Simulation summary

- AgCu2SbS4(001) slab (space group No. 121): r²SCAN+rVV10 E_surf 0.49 J/m^2
- SrCaNd2Co4(0001) slab (space group No. 156): r2SCAN E_surf 0.40 J/m^2